DFT results

## tantalum (110) on a tantalum pentoxide (100) substrate
r²SCAN+rVV10 results
remark: this method failed a lab check: a work of adhesion's change between two substrates
reversible work per unit area to separate the interface into two free surfaces: 2.47 J/m^2
W_ad (capped at 2γ_metal): 2.47 J/m^2
contact angle θ: 97.9 °

## germanium/SiGe (Ge fraction 0.9375) heterostructure, (001) orientation, at the in-plane lattice constant of Ge
HSE06 + spin-orbit coupling results
conduction band offset E_c(Si0.0625Ge0.9375) − E_c(Ge): 0.00290 eV
valence band offset E_v(Ge) − E_v(Si0.0625Ge0.9375): 0.0418 eV
calculated E_g(Ge): 0.716 eV
calculated E_g(Si0.0625Ge0.9375): 0.760 eV